Relaxed structures from a DFT study of interstitial H near the interface of SiO2 on relaxed Si0.25Ge0.75(001)

They can include metastable forms and reference structures, such as a clean host or a free molecule. Learned potentials proposed many of the starting structures, and made any amorphous part.

A periodic cell (Ge70H5O72Si66, net moment 1 μB), relaxed in r2SCAN:
213
Lattice="11.2212 0 0 0 11.2212 0 0.0683 0.5976 30.4881" pbc="T T T"
O 10.575 5.565 0.113
O 11.144 0.325 0.349
O 3.575 11.129 0.44
Ge 6.677 1.177 0.502
Ge 1.675 7.424 0.483
O 5.372 9.303 0.462
Si 4.797 4.821 0.711
Si 6.682 6.383 0.722
Si 0.974 1.495 0.817
Si 10.088 10.38 0.819
Si 9.635 4.494 0.896
Si 5.885 8.373 1.716
Si 2.764 0.38 1.82
Ge 5.672 2.939 1.928
Ge 2.909 5.816 1.87
Ge 8.348 0.189 2.028
Ge 0.102 8.649 1.955
Ge 11.051 3.039 2.115
Ge 8.309 5.753 2.324
Ge 4.176 1.606 3.329
Ge 1.459 4.41 3.332
Ge 4.302 7.265 3.284
Ge 7.051 9.822 3.32
Ge 1.583 10.028 3.313
Ge 9.864 7.275 3.417
Ge 9.711 1.596 3.52
Ge 7.013 4.194 3.59
Ge 0.039 0.137 4.747
Si 2.916 8.624 4.743
Ge 5.59 11.308 4.688
Si 2.83 3.008 4.755
Ge 5.569 5.747 4.792
Ge 0.032 5.788 4.776
Si 8.48 8.614 4.823
Si 8.438 2.942 4.989
Ge 1.438 1.598 6.133
Ge 1.475 7.226 6.123
Ge 7.064 7.171 6.143
Ge 6.997 1.489 6.191
Si 4.176 4.365 6.174
Si 9.862 4.383 6.202
Si 4.232 9.975 6.155
Si 9.857 9.981 6.171
Ge 2.847 0.158 7.545
Ge 5.634 8.595 7.539
Ge 0.03 2.986 7.569
Ge 5.589 2.961 7.554
Ge 2.82 5.775 7.563
Ge 8.46 5.767 7.578
Ge 0.03 8.596 7.56
Ge 8.464 11.346 7.581
Ge 4.204 1.579 9.012
Ge 9.842 1.577 8.993
Ge 7.051 4.334 8.984
Ge 1.438 4.362 9.005
Ge 4.224 7.197 8.976
Ge 9.833 7.198 9.005
Ge 1.454 9.975 9
Ge 7.053 9.953 8.999
Si 2.844 2.996 10.399
Si 8.469 2.971 10.382
Ge 11.215 5.741 10.404
Ge 5.61 5.753 10.376
Si 2.857 8.586 10.391
Si 8.435 8.589 10.393
Ge 0.024 11.376 10.414
Ge 5.638 11.377 10.404
Si 9.807 9.962 11.741
Ge 1.463 1.612 11.797
Ge 7.083 1.6 11.789
Si 9.819 4.329 11.779
Si 4.213 4.368 11.768
Ge 1.451 7.157 11.757
Ge 7.029 7.181 11.768
Si 4.238 9.963 11.758
Ge 8.422 5.725 13.144
Ge 11.18 8.544 13.088
Ge 11.241 3.008 13.217
Ge 5.656 3.055 13.161
Ge 2.825 5.716 13.204
Ge 5.588 8.572 13.188
Ge 2.906 11.387 13.152
Ge 8.484 11.366 13.184
Ge 1.39 9.959 14.419
Ge 4.34 1.608 14.579
Ge 9.842 1.601 14.636
Ge 9.833 7.089 14.553
Ge 4.14 7.187 14.634
Ge 7.085 9.92 14.579
Ge 1.447 4.342 14.728
Ge 6.998 4.462 14.683
Si 8.508 8.527 15.933
Si 2.664 8.596 15.916
Si 2.884 2.873 16.048
Si 8.428 3.022 15.985
Ge 0.083 11.347 15.956
Ge 5.758 11.368 15.998
Ge 11.241 5.818 16.135
Ge 5.565 5.922 16.143
Ge 3.771 10.369 17.031
Si 2.042 0.86 17.128
Si 10.311 9.511 17.111
Si 7.219 1.552 17.339
Si 0.837 7.836 17.256
Si 4.269 4.298 17.385
Si 7.06 7.39 17.432
Ge 9.903 4.209 17.489
H 10.923 3.165 17.969
O 8.429 0.903 18.278
O 7.738 6.276 18.396
Si 5.555 2.669 18.545
O 3.306 5.084 18.507
O 6.493 8.552 18.464
H 3.972 10.012 18.5
O 9.893 9.936 18.652
O 1.866 0.805 18.789
O 1.033 7.71 18.906
O 4.372 1.609 18.98
Si 8.886 5.507 19.231
Si 9.013 11.086 19.375
Si 2.935 1.589 19.723
O 0.898 5.224 19.657
Si 2.389 4.628 19.766
O 9.951 6.618 19.771
O 2.283 3.046 19.852
O 6.234 3.179 19.927
Si 0.332 6.711 19.971
Si 6.658 9.166 19.958
O 7.708 10.388 20.043
O 9.975 0.623 20.46
O 8.164 4.836 20.529
O 5.214 9.697 20.502
Si 6.714 4.275 20.993
O 5.589 5.437 21.035
O 7.156 8.015 21.005
O 3.193 0.999 21.189
O 2.99 5.123 21.17
O 3.968 7.515 21.271
O 0.675 7.162 21.478
Si 4.23 5.981 21.706
Si 4.421 8.994 21.739
Si 10.561 11.47 21.936
O 3.129 9.831 22.206
O 10.053 9.954 22.151
O 0.95 11.457 22.185
O 6.842 3.515 22.399
Si 2.559 11.346 22.379
Si 6.942 7.994 22.615
O 5.538 8.779 22.924
O 9.905 1.244 23.022
Si 0.516 6.908 23.062
O 6.91 6.477 23.159
O 4.238 5.831 23.317
O 11.037 5.489 23.384
O 8.149 8.687 23.389
Si 9.673 9.151 23.489
O 10.759 8.002 23.714
O 3.096 0.65 23.814
O 1.946 7.003 23.793
Si 6.567 3.063 23.919
O 5.181 2.257 24.071
O 7.71 2.005 24.344
Si 9.322 1.962 24.345
O 9.838 3.469 24.344
Si 3.22 6.306 24.488
Si 10.145 5.002 24.643
Si 7.189 5.933 24.666
O 6.588 4.429 24.813
O 8.791 5.863 24.842
O 9.7 10.093 24.764
Si 4.078 1.39 24.874
O 2.798 5.011 25.342
O 3.941 7.389 25.441
O 9.804 1.236 25.712
O 3.175 2.435 25.704
O 6.537 7.001 25.71
O 4.767 11.59 25.944
O 10.987 5.135 26.01
Si 10.237 10.928 25.996
O 0.631 10.826 26.115
Si 3.216 3.879 26.406
Si 5.198 7.598 26.44
H 1.051 8.04 26.395
O 5.23 9.165 26.867
O 4.66 4.191 27.059
Si 4.519 10.591 27.213
O 9.593 10.296 27.342
O 2.913 10.437 27.373
Si 1.435 11.041 27.51
O 2.19 3.863 27.629
Si 10.736 5.077 27.597
O 1.354 1.389 27.846
O 5.012 6.714 27.785
O 9.231 5.585 27.941
O 10.947 3.558 28.164
Si 5.241 5.162 28.208
O 6.804 4.759 28.33
O 0.583 6.094 28.283
Si 1.189 2.883 28.408
Si 10.304 9.755 28.69
O 0.643 10.231 28.669
O 5.048 11.175 28.651
O 10.339 8.158 28.878
Si 8.074 5.434 29.057
Si 0.18 7.084 29.507
O 4.52 4.963 29.643
H 7.431 2.324 29.745
O 7.537 6.835 29.727
O 9.496 10.403 29.925
O 1.573 2.87 29.97
O 8.671 4.481 30.245
Si 5.101 11.345 30.288
H 2.748 9.042 30.438

A periodic cell (Ge70H5O72Si66, charge +1), relaxed in r2SCAN:
213
Lattice="11.2212 0 0 0 11.2212 0 0.0683 0.5976 30.4881" pbc="T T T"
O 10.607 5.561 0.092
O 11.137 0.294 0.324
O 3.579 11.124 0.423
Ge 6.681 1.183 0.498
O 5.385 9.303 0.454
Ge 1.722 7.487 0.561
Si 4.832 4.82 0.706
Si 6.701 6.401 0.728
Si 0.969 1.471 0.798
Si 9.657 4.479 0.893
Si 10.091 10.371 0.868
Si 5.896 8.386 1.721
Si 2.773 0.38 1.806
Ge 5.685 2.941 1.938
Ge 2.946 5.804 1.886
Ge 8.342 0.2 2.039
Ge 0.099 8.661 2.015
Ge 11.068 3.023 2.107
Ge 8.33 5.746 2.312
Ge 4.181 1.604 3.324
Ge 1.466 4.404 3.334
Ge 4.326 7.274 3.293
Ge 7.055 9.826 3.329
Ge 1.611 10.045 3.332
Ge 9.867 7.256 3.442
Ge 9.722 1.596 3.527
Ge 7.031 4.194 3.592
Ge 5.595 0.091 4.694
Ge 0.05 0.142 4.759
Si 2.842 3.006 4.756
Ge 5.589 5.748 4.798
Ge 0.047 5.78 4.79
Si 2.932 8.624 4.754
Si 8.485 8.615 4.83
Si 8.451 2.943 4.995
Ge 1.45 1.602 6.142
Ge 1.488 7.226 6.13
Ge 7.006 1.491 6.194
Si 4.188 4.365 6.173
Si 9.873 4.379 6.213
Ge 7.075 7.172 6.154
Si 4.244 9.976 6.164
Si 9.867 9.98 6.175
Ge 5.645 8.597 7.548
Ge 2.857 0.159 7.551
Ge 0.041 2.985 7.58
Ge 5.598 2.963 7.556
Ge 2.834 5.773 7.567
Ge 8.472 5.766 7.585
Ge 0.039 8.596 7.564
Ge 8.473 11.346 7.583
Ge 4.215 1.581 9.016
Ge 9.85 1.575 8.998
Ge 7.059 4.335 8.988
Ge 1.45 4.364 9.01
Ge 4.234 7.197 8.98
Ge 9.843 7.198 9.01
Ge 1.462 9.976 9.004
Ge 7.063 9.955 9.005
Si 2.853 2.997 10.402
Si 8.477 2.97 10.384
Ge 11.224 5.741 10.408
Ge 5.619 5.754 10.38
Si 2.865 8.586 10.393
Si 8.444 8.589 10.396
Ge 0.032 11.376 10.419
Ge 5.647 11.379 10.407
Si 9.814 9.962 11.744
Ge 1.471 1.613 11.799
Ge 7.091 1.601 11.792
Si 9.826 4.329 11.78
Si 4.22 4.368 11.77
Ge 1.459 7.159 11.759
Ge 7.038 7.183 11.77
Si 4.245 9.963 11.758
Ge 8.428 5.725 13.145
Ge 11.188 8.544 13.089
Ge 11.248 3.009 13.218
Ge 5.662 3.055 13.162
Ge 2.832 5.716 13.204
Ge 5.594 8.573 13.188
Ge 2.913 11.388 13.152
Ge 8.491 11.367 13.185
Ge 1.396 9.96 14.417
Ge 4.345 1.609 14.579
Ge 9.847 1.603 14.635
Ge 9.841 7.089 14.552
Ge 4.145 7.188 14.632
Ge 7.091 9.921 14.578
Ge 1.453 4.343 14.728
Ge 7.003 4.463 14.683
Si 8.514 8.528 15.929
Si 2.669 8.597 15.913
Si 2.888 2.873 16.047
Si 8.433 3.024 15.984
Ge 0.087 11.348 15.952
Ge 5.761 11.367 15.995
Ge 11.246 5.819 16.134
Ge 5.567 5.921 16.14
Ge 3.775 10.371 17.028
Si 2.044 0.859 17.123
Si 10.315 9.513 17.109
Si 7.219 1.554 17.334
Si 0.842 7.838 17.252
Si 4.269 4.301 17.386
Si 7.061 7.391 17.422
Ge 9.906 4.212 17.487
H 10.925 3.168 17.971
O 8.424 0.903 18.277
O 7.736 6.281 18.395
O 6.49 8.558 18.448
Si 5.556 2.67 18.541
O 3.303 5.083 18.51
H 3.975 10.015 18.497
O 9.898 9.941 18.651
O 1.865 0.801 18.785
O 1.036 7.713 18.902
O 4.37 1.614 18.977
Si 8.886 5.512 19.226
Si 9.011 11.086 19.371
Si 2.932 1.589 19.716
O 0.893 5.228 19.662
Si 2.381 4.625 19.764
O 9.948 6.625 19.77
O 2.273 3.042 19.851
O 6.24 3.168 19.927
Si 6.654 9.165 19.942
Si 0.33 6.717 19.964
O 7.711 10.381 20.042
O 9.968 0.625 20.461
O 8.164 4.841 20.525
O 5.211 9.694 20.491
Si 6.718 4.272 20.983
O 5.584 5.426 21.031
O 7.145 8.003 20.985
O 3.194 0.998 21.183
O 2.982 5.114 21.174
O 3.962 7.507 21.26
O 0.669 7.178 21.474
Si 4.225 5.974 21.695
Si 4.417 8.987 21.723
Si 10.562 11.48 21.931
O 3.124 9.822 22.195
O 10.045 9.97 22.169
O 0.949 11.456 22.184
O 6.854 3.518 22.397
Si 2.559 11.339 22.364
Si 6.931 7.981 22.591
O 5.533 8.769 22.911
O 9.917 1.259 23.026
O 6.898 6.465 23.146
Si 0.505 6.917 23.052
O 4.234 5.831 23.311
O 10.999 5.505 23.363
O 8.146 8.658 23.367
Si 9.658 9.144 23.483
O 10.765 8.017 23.727
O 3.097 0.634 23.807
O 1.925 6.977 23.804
Si 6.566 3.063 23.91
O 5.189 2.241 24.061
Si 9.332 1.974 24.344
O 7.722 2.025 24.355
O 9.87 3.473 24.394
Si 3.212 6.29 24.478
Si 10.13 5.023 24.631
Si 7.162 5.929 24.651
O 6.561 4.427 24.811
O 9.635 10.06 24.787
Si 4.087 1.37 24.856
O 8.764 5.857 24.856
O 2.813 4.989 25.34
O 3.915 7.378 25.443
O 9.818 1.23 25.707
O 3.186 2.402 25.709
O 6.522 7.002 25.701
O 4.779 11.57 25.929
O 10.977 5.214 26
Si 10.217 10.919 25.972
O 0.604 10.748 26.11
Si 3.224 3.852 26.397
Si 5.178 7.59 26.428
O 5.208 9.151 26.875
O 4.659 4.159 27.075
Si 4.524 10.592 27.206
O 9.561 10.32 27.353
O 2.909 10.471 27.377
Si 1.421 11.028 27.483
O 2.165 3.826 27.599
Si 10.763 5.124 27.579
O 1.225 1.366 27.819
O 5.007 6.698 27.774
O 9.292 5.759 27.987
O 10.92 3.611 28.152
Si 5.26 5.151 28.191
O 6.846 4.79 28.28
O 0.644 6.128 28.258
Si 1.146 2.871 28.379
H 9.623 7.575 28.396
O 5.058 11.171 28.642
Si 10.296 9.836 28.686
O 0.647 10.168 28.652
O 10.334 8.129 28.794
Si 8.084 5.455 29.058
O 4.574 4.943 29.639
Si 0.345 7.021 29.569
H 7.44 2.325 29.739
O 7.577 6.869 29.719
O 1.539 2.844 29.935
O 9.508 10.322 29.975
O 8.707 4.487 30.207
Si 5.111 11.346 30.28
H 2.751 9.073 30.399

A periodic cell (Ge70H5O72Si66, charge +1), relaxed in r2SCAN:
213
Lattice="11.2212 0 0 0 11.2212 0 0.0683 0.5976 30.4881" pbc="T T T"
O 10.612 5.552 0.125
O 11.153 0.338 0.353
Ge 1.683 7.42 0.437
O 3.583 11.124 0.436
Ge 6.68 1.167 0.478
O 5.377 9.297 0.451
Si 4.798 4.813 0.69
Si 6.695 6.37 0.701
Si 0.982 1.506 0.817
Si 10.097 10.38 0.778
Si 9.652 4.487 0.875
Si 5.893 8.367 1.698
Si 2.775 0.373 1.81
Ge 2.907 5.814 1.847
Ge 5.678 2.932 1.911
Ge 0.112 8.642 1.924
Ge 8.353 0.186 2.008
Ge 11.048 3.037 2.128
Ge 8.322 5.747 2.309
Ge 4.184 1.606 3.313
Ge 1.466 4.411 3.315
Ge 4.297 7.26 3.259
Ge 7.063 9.818 3.299
Ge 1.581 10.02 3.287
Ge 9.872 7.275 3.387
Ge 9.704 1.588 3.506
Ge 7.019 4.191 3.564
Ge 0.046 0.13 4.739
Si 2.838 3.007 4.749
Si 2.919 8.618 4.733
Ge 5.599 11.304 4.68
Ge 0.036 5.789 4.768
Ge 5.572 5.753 4.779
Si 8.485 8.608 4.813
Si 8.432 2.938 4.987
Ge 1.444 1.594 6.117
Ge 1.48 7.223 6.108
Ge 7.069 7.166 6.127
Si 4.237 9.97 6.137
Ge 6.999 1.483 6.181
Si 4.186 4.363 6.157
Si 9.864 4.38 6.183
Si 9.863 9.975 6.154
Ge 2.853 0.153 7.542
Ge 5.639 8.59 7.539
Ge 0.035 2.981 7.566
Ge 5.59 2.959 7.558
Ge 2.829 5.772 7.564
Ge 8.462 5.762 7.577
Ge 0.035 8.592 7.562
Ge 8.47 11.337 7.582
Ge 4.207 1.574 9.006
Ge 9.845 1.574 8.983
Ge 7.053 4.332 8.977
Ge 1.444 4.358 8.995
Ge 4.228 7.195 8.969
Ge 9.836 7.193 8.996
Ge 7.055 9.949 8.992
Ge 1.459 9.972 8.991
Si 2.845 2.991 10.405
Si 8.472 2.965 10.387
Ge 11.221 5.738 10.409
Ge 5.614 5.751 10.385
Si 2.859 8.582 10.397
Si 8.437 8.583 10.399
Ge 0.029 11.374 10.418
Ge 5.642 11.373 10.412
Si 9.81 9.959 11.738
Ge 1.463 1.608 11.798
Ge 7.085 1.597 11.791
Si 9.823 4.326 11.776
Si 4.214 4.364 11.768
Ge 1.455 7.153 11.758
Ge 7.032 7.18 11.77
Si 4.24 9.957 11.756
Ge 11.181 8.54 13.098
Ge 11.241 3.005 13.226
Ge 5.658 3.052 13.171
Ge 2.827 5.711 13.214
Ge 8.425 5.72 13.151
Ge 5.588 8.569 13.199
Ge 2.908 11.383 13.159
Ge 8.488 11.362 13.192
Ge 1.393 9.954 14.422
Ge 4.34 1.602 14.582
Ge 9.844 1.596 14.643
Ge 9.834 7.083 14.559
Ge 4.141 7.182 14.641
Ge 7.088 9.917 14.583
Ge 1.446 4.338 14.736
Ge 7.002 4.461 14.688
Si 8.506 8.521 15.937
Si 2.665 8.592 15.922
Si 2.885 2.866 16.05
Si 8.431 3.022 15.992
Ge 0.085 11.339 15.961
Ge 5.759 11.364 16.003
Ge 11.237 5.811 16.147
Ge 5.569 5.917 16.15
Ge 3.776 10.363 17.036
Si 2.046 0.852 17.133
Si 10.307 9.504 17.117
Si 7.221 1.551 17.342
Si 0.837 7.833 17.263
Si 4.27 4.292 17.385
Si 7.059 7.389 17.445
Ge 9.903 4.2 17.505
H 10.927 3.151 17.963
O 8.441 0.897 18.256
O 7.745 6.266 18.387
O 3.308 5.09 18.49
O 6.49 8.547 18.47
H 3.983 10.003 18.502
Si 5.553 2.663 18.552
O 9.881 9.926 18.651
O 1.87 0.793 18.788
O 1.035 7.71 18.905
O 4.375 1.598 18.981
Si 8.886 5.507 19.244
Si 9.008 11.085 19.373
O 0.9 5.22 19.627
Si 2.934 1.585 19.726
O 2.286 3.046 19.815
Si 2.391 4.629 19.751
O 9.956 6.617 19.764
O 6.233 3.196 19.918
Si 0.338 6.703 19.971
Si 6.648 9.172 19.966
O 7.689 10.405 20.024
O 9.972 0.623 20.447
O 8.16 4.841 20.535
O 5.2 9.696 20.496
Si 6.704 4.287 20.998
O 5.586 5.454 21.03
O 7.16 8.034 21.016
O 3.179 1.009 21.194
O 2.993 5.116 21.154
O 3.95 7.517 21.261
O 0.695 7.131 21.475
Si 4.221 5.987 21.704
Si 4.403 8.995 21.737
Si 10.544 11.459 21.93
O 10.044 9.937 22.121
O 3.111 9.836 22.194
O 0.933 11.461 22.181
O 6.816 3.519 22.396
Si 2.54 11.349 22.381
Si 6.935 8.016 22.629
O 5.518 8.781 22.921
O 9.865 1.222 23.009
Si 0.514 6.884 23.062
O 6.919 6.495 23.163
O 4.225 5.834 23.312
O 11.062 5.451 23.384
O 8.123 8.739 23.408
Si 9.669 9.145 23.471
O 10.705 7.951 23.661
O 3.079 0.651 23.813
O 1.938 7.013 23.798
Si 6.544 3.068 23.919
O 5.148 2.279 24.076
Si 9.285 1.946 24.331
O 7.673 1.993 24.332
O 9.802 3.453 24.31
Si 3.211 6.312 24.489
Si 10.145 4.973 24.629
Si 7.202 5.936 24.664
O 9.784 10.091 24.734
O 6.587 4.436 24.808
O 8.804 5.854 24.835
Si 4.056 1.394 24.873
O 2.792 5.013 25.34
O 3.953 7.383 25.439
O 9.757 1.226 25.701
O 3.149 2.429 25.714
O 6.554 6.999 25.716
O 4.752 11.588 25.936
O 10.985 5.063 26.001
Si 10.254 10.935 25.983
O 0.646 10.937 26.13
Si 3.206 3.879 26.401
Si 5.208 7.595 26.433
H 0.574 8.297 26.599
O 5.242 9.162 26.864
O 4.657 4.184 27.048
Si 4.517 10.582 27.198
O 9.599 10.282 27.317
O 2.919 10.417 27.389
Si 1.45 11.039 27.531
O 2.196 3.871 27.64
Si 10.738 5.039 27.583
O 5.025 6.711 27.784
O 1.427 1.374 27.945
O 9.234 5.555 27.93
O 10.956 3.529 28.18
Si 5.239 5.155 28.191
O 6.798 4.737 28.338
O 0.573 6.063 28.278
Si 1.212 2.884 28.428
O 5.056 11.172 28.638
Si 10.308 9.734 28.657
O 0.64 10.223 28.68
O 10.301 8.146 28.93
Si 8.076 5.416 29.039
Si 0.175 7.07 29.477
O 4.516 4.959 29.633
H 7.441 2.33 29.735
O 7.546 6.82 29.716
O 9.501 10.413 29.894
O 1.58 2.922 30.003
O 8.679 4.475 30.241
Si 5.103 11.336 30.264
H 2.77 9.04 30.429

A periodic cell (Ge70H5O72Si66, charge -1), relaxed in r2SCAN:
213
Lattice="11.2212 0 0 0 11.2212 0 0.0683 0.5976 30.4881" pbc="T T T"
O 10.364 5.923 0.242
O 11.12 0.314 0.356
Ge 1.648 7.301 0.394
Ge 6.647 1.179 0.484
O 5.321 9.321 0.501
O 3.533 11.143 0.466
Si 4.711 4.807 0.735
Si 0.941 1.493 0.836
Si 9.513 4.662 0.846
Si 6.547 6.363 0.781
Si 10.097 10.322 0.79
Si 5.798 8.362 1.75
Si 2.718 0.361 1.855
Ge 5.615 2.915 1.915
Ge 2.836 5.772 1.894
Ge 0.109 8.582 1.91
Ge 8.319 0.141 1.978
Ge 10.963 3.114 2.01
Ge 8.194 5.768 2.384
Ge 4.139 1.592 3.344
Ge 1.38 4.381 3.333
Ge 4.213 7.254 3.302
Ge 7.006 9.812 3.318
Ge 1.542 9.982 3.308
Ge 9.669 1.611 3.439
Ge 9.824 7.264 3.407
Ge 6.937 4.164 3.605
Ge 11.21 0.139 4.697
Ge 5.556 11.296 4.695
Si 2.778 2.996 4.754
Ge 5.502 5.734 4.795
Ge 11.197 5.773 4.779
Si 2.858 8.604 4.771
Si 8.447 8.612 4.816
Si 8.395 2.911 4.966
Ge 1.393 1.572 6.119
Ge 1.418 7.205 6.136
Ge 7.024 7.156 6.128
Ge 6.964 1.473 6.193
Si 4.122 4.353 6.182
Si 9.811 4.36 6.192
Si 4.195 9.958 6.16
Si 9.819 9.988 6.156
Ge 5.552 2.952 7.549
Ge 5.603 8.58 7.539
Ge 2.809 11.367 7.542
Ge 11.212 2.968 7.56
Ge 2.775 5.762 7.575
Ge 8.417 5.751 7.569
Ge 11.206 8.595 7.555
Ge 8.43 11.335 7.584
Ge 4.171 1.568 9.009
Ge 9.809 1.565 8.995
Ge 1.399 4.343 9.007
Ge 7.014 4.324 8.984
Ge 4.191 7.185 8.978
Ge 9.792 7.188 8.997
Ge 7.022 9.938 9.001
Ge 1.42 9.961 8.999
Si 2.815 2.986 10.401
Si 8.439 2.962 10.383
Ge 5.58 5.744 10.38
Ge 11.181 5.733 10.401
Si 2.828 8.577 10.393
Si 8.404 8.577 10.398
Ge 5.608 11.368 10.403
Ge 11.217 11.366 10.416
Si 9.781 9.95 11.745
Ge 1.438 1.599 11.799
Ge 7.056 1.59 11.792
Si 9.792 4.32 11.779
Si 4.186 4.358 11.772
Ge 1.423 7.146 11.76
Ge 7.002 7.172 11.773
Si 4.212 9.953 11.759
Ge 8.4 5.717 13.146
Ge 11.159 8.537 13.097
Ge 5.635 3.048 13.168
Ge 11.22 3.001 13.217
Ge 2.805 5.71 13.209
Ge 5.565 8.567 13.193
Ge 2.885 11.379 13.156
Ge 8.462 11.357 13.188
Ge 1.375 9.951 14.426
Ge 4.321 1.598 14.586
Ge 9.827 1.591 14.638
Ge 9.811 7.078 14.559
Ge 4.125 7.18 14.642
Ge 7.064 9.915 14.588
Ge 1.429 4.333 14.728
Ge 6.982 4.459 14.689
Si 8.489 8.521 15.94
Si 2.652 8.591 15.925
Si 8.419 3.018 15.986
Ge 0.074 11.343 15.966
Ge 5.745 11.368 16.014
Si 2.868 2.868 16.052
Ge 11.229 5.811 16.137
Ge 5.561 5.927 16.155
Ge 3.76 10.362 17.048
Si 2.033 0.858 17.144
Si 10.302 9.496 17.106
Si 7.221 1.552 17.349
Si 0.829 7.824 17.263
Si 4.266 4.293 17.377
Ge 9.903 4.195 17.488
Si 7.06 7.39 17.465
H 10.927 3.15 17.958
O 8.446 0.896 18.265
O 7.751 6.258 18.398
O 3.321 5.09 18.505
O 6.52 8.536 18.528
H 3.966 9.999 18.516
Si 5.554 2.674 18.55
O 9.878 9.907 18.647
O 1.866 0.819 18.806
O 1.028 7.702 18.912
O 4.381 1.598 18.973
Si 8.897 5.488 19.236
Si 9.031 11.083 19.367
Si 2.952 1.592 19.733
O 0.924 5.218 19.669
Si 2.421 4.64 19.778
O 9.963 6.595 19.777
O 2.323 3.057 19.869
O 6.183 3.227 19.936
Si 0.343 6.699 19.986
Si 6.693 9.175 20.014
O 7.723 10.417 20.056
O 10.026 0.613 20.42
O 8.175 4.812 20.527
O 5.249 9.706 20.551
Si 6.72 4.288 21.015
O 5.637 5.488 21.092
O 7.224 8.06 21.082
O 3.22 1.002 21.195
O 3.037 5.148 21.168
O 3.991 7.543 21.324
O 0.687 7.145 21.49
Si 4.259 6.007 21.748
Si 4.459 9.016 21.8
Si 10.59 11.464 21.908
O 10.08 9.947 22.122
O 0.976 11.46 22.18
O 3.177 9.868 22.268
O 6.85 3.505 22.401
Si 2.584 11.378 22.407
Si 7.003 8.042 22.698
O 9.903 1.243 22.959
O 5.578 8.796 22.978
Si 0.561 6.931 23.088
O 7.016 6.524 23.234
O 4.242 5.835 23.353
O 11.17 5.496 23.479
O 8.172 8.808 23.477
Si 9.726 9.197 23.503
O 10.746 7.99 23.697
O 3.092 0.732 23.829
O 2.004 7.141 23.773
Si 6.61 3.071 23.937
O 5.208 2.296 24.097
O 9.762 3.517 24.149
O 7.722 1.963 24.323
Si 9.334 1.989 24.274
Si 3.248 6.419 24.505
Si 10.215 4.957 24.679
Si 7.302 5.943 24.737
O 9.92 10.171 24.736
O 6.699 4.436 24.817
Si 4.055 1.496 24.898
O 8.91 5.899 24.908
O 2.731 5.202 25.416
O 4.039 7.516 25.377
O 9.897 1.328 25.64
O 3.158 2.62 25.619
O 6.603 6.991 25.769
O 11.071 4.821 26.03
Si 10.376 11.047 25.979
O 4.683 11.699 26.007
O 0.766 11.008 26.15
Si 3.206 4.023 26.409
Si 5.268 7.675 26.428
O 5.407 9.258 26.782
O 4.652 4.365 27.009
Si 4.559 10.585 27.2
O 2.99 10.182 27.309
O 9.717 10.396 27.305
Si 1.631 11.014 27.525
Si 10.623 4.547 27.579
O 2.272 3.909 27.703
O 9.053 4.583 27.692
O 4.92 6.863 27.78
O 1.968 1.307 27.934
O 11.132 3.062 28.055
Si 5.201 5.313 28.21
H 8.713 6.774 28.155
O 6.727 4.903 28.267
Si 1.444 2.748 28.435
O 0.204 5.681 28.466
O 10.573 8.162 28.589
Si 10.43 9.764 28.615
O 0.735 10.329 28.679
O 5.002 11.165 28.667
Si 8.123 5.58 28.782
Si 0.08 6.967 29.432
O 4.45 5.07 29.635
H 7.398 2.396 29.757
O 7.259 6.827 29.806
O 9.586 10.271 29.89
O 1.677 2.819 30.024
O 8.687 4.692 30.123
Si 5.055 11.35 30.302
H 2.767 8.891 30.376
